Calculated properties

ZrNb3FeN5 in Imm2 was studied in PBEsol+SOC, where its total magnetic moment per atom equals 0.24 μ_B/atom.

Within PBEsol, Li4Au3Sb in I4/mmm is found to have a density of states N(E) averaged over approximately E_F ± 0.2 eV of 0.173 states/eV per atom, a modulus of rigidity (Hill average) of 29.28 GPa, a Hill-averaged Young's modulus of 75.54 GPa, an elastic stiffness c11 of 118.3 GPa, an elastic stiffness c12 of 41.54 GPa and an elastic stiffness c13 of 39.83 GPa.